First-principles data

At the r2SCAN level, the (100) surface of BaCaSi [Pnma] (ending in Ba over Ca) shows a surface energy γ of 0.58 J/m². At the r2SCAN level, a (1 1 0)-oriented surface of tetragonal holmium phosphate (HoPO4) [I41/amd, tetragonal] (2 O termination above HoP) shows a surface energy γ of 1.12 J/m². According to r2SCAN, the (1 0 1) β-FeTiH surface [Pmma, orthorhombic] (a half-occupied layer of Ti2H termination above Fe) has a surface energy γ of 2.49 J/m². At the r2SCAN level, the (100) surface of AgMn4O8 [I4/m] (ending in half a plane of Ag over O) shows a surface energy γ of 0.63 J/m². At the r²SCAN+rVV10 level, the (1 0 0) monoclinic Y3Se4 surface [C2/m, monoclinic] (a half-occupied layer of Y termination above 2 Se) shows a surface energy γ of 0.95 J/m². According to r²SCAN+U, the (01-11) surface of Fe2ScF9 [P-3m1] (ending in half a plane of F over Fe2ScF6) has a surface energy γ of 0.70 J/m². At the r2SCAN level, the (1 0 0) orthorhombic Au3Tm surface [Pmmn, orthorhombic] (Au3Tm termination above Au3Tm) shows a surface energy γ of 1.09 J/m². According to r2SCAN, the (0 0 1) monoclinic VSrHTeO6 surface [P21/c, monoclinic] (H termination above O (out of TeO), O, O, Te (out of TeO) and VO) has a surface energy γ of 0.43 J/m². According to r2SCAN, the (01-12) rhombohedral MoCa3O6 surface [R-3, rhombohedral] (CaO2 termination above Ca) has a surface energy γ of 1.05 J/m². At the r2SCAN level, the (10-10) surface of Nb2Mn3Ni [P63/mmc] (ending in Mn over 2 Nb) shows a surface energy γ of 2.16 J/m². At the r2SCAN level, the (100) surface of CrP [Pnma] (ending in P over Cr) shows a surface energy γ of 2.13 J/m². According to r2SCAN, the (01-12) rhombohedral CuBiF6 surface [R-3, rhombohedral] (F termination above 2 F) has a surface energy γ of 0.41 J/m². At the r2SCAN level, the (10-10) hexagonal PdSmP surface [P63/mmc, hexagonal] (PdP termination above 2 Sm) shows a surface energy γ of 1.55 J/m². At the r2SCAN level, the (114) surface of RuZn3 [I4/mmm] (ending in RuZn3 over RuZn3) shows a surface energy γ of 1.42 J/m². According to r2SCAN, the (0 1 0) triclinic Pb4Rb2O7 surface [P-1, triclinic] (Rb2PbO2 termination above O) has a surface energy γ of 0.31 J/m². At the r2SCAN level, the (10-1) surface of YSnF7 [P21/c] (ending in YF2 over 3 F) shows a surface energy γ of 0.81 J/m². According to r²SCAN+rVV10, the (0001) hexagonal AgBaSb surface [P63/mmc, hexagonal] (a half-occupied layer of Ba termination above AgSb) (remark: The ionisation energy lies outside the usual range, so it may be wrong) has a surface energy γ of 0.89 J/m². At the r²SCAN+rVV10 level, the (1 0 0) orthorhombic MgCl2·H2O surface [Pnma, orthorhombic] (Cl termination above H) shows a surface energy γ of 0.36 J/m². At the r2SCAN level, the (0 0 1) orthorhombic Al2Sr3N4 surface [Pnna, orthorhombic] (2 Sr termination above Sr) shows a surface energy γ of 0.95 J/m². According to r2SCAN, a (0 0 1)-oriented surface of umangite (Cu3Se2) (Se termination above Cu) has a surface energy γ of 0.41 J/m². At the r2SCAN level, the (0 2 1) monoclinic AuAsO4 surface [C2/c, monoclinic] (O termination above a half-occupied layer of Au and As) shows a surface energy γ of 0.96 J/m². According to r2SCAN, the (10-10) hexagonal SnIrHf surface [P-62m, hexagonal] (Hf termination above Ir) has a surface energy γ of 1.70 J/m². According to r2SCAN, the (1 1 0) thortveitite-type zinc pyrophosphate surface (2 O termination above Zn) has a surface energy γ of 0.45 J/m². According to r2SCAN, the (20-1) surface of Na2UTe2O10 [C2/m] (ending in O over Na) has a surface energy γ of 0.45 J/m². At the r²SCAN+rVV10 level, the (0 1 -1) triclinic C10H18Cu2N4O10 surface [P-1, triclinic] (H (out of H2O2) termination above O (out of NHO), H, a half-occupied layer of H, H, N, NH (out of NHO), Cu, HO2 (out of H2O2) and H) shows a surface energy γ of 0.23 J/m². At the r2SCAN level, the (100) surface of V3Te4 [C2/m] (ending in half a plane of V over Te) shows a surface energy γ of 0.77 J/m². According to r2SCAN, the (10-11) rhombohedral AlCu2IrSc4 surface [R-3m, rhombohedral] (a half-occupied layer of Al termination above Sc) has a surface energy γ of 1.60 J/m². At the r2SCAN level, a (1 0 0)-oriented surface of cubic chromium monogermanide (CrGe) [P213, cubic] (Cr termination above Ge) shows a surface energy γ of 1.15 J/m². According to r²SCAN+U, the (1 0 1) monoclinic KMnF4·H2O surface [C2/c, monoclinic] (K termination above FH) has a surface energy γ of 0.33 J/m². According to r2SCAN, the (0 0 1) tetragonal GeV4S8 surface [I-4m2, tetragonal] (4 S termination above 2 V) has a surface energy γ of 0.33 J/m². According to r2SCAN, the (110) surface of Fe3S [I-4] (ending in 2 Fe over S) has a surface energy γ of 0.13 J/m². At the r²SCAN+rVV10 level, the (1 0 2) tetragonal Cd4Te2SeS surface [I-42m, tetragonal] (Cd4Te2SeS termination above Cd4Te2SeS) shows a surface energy γ of 0.40 J/m².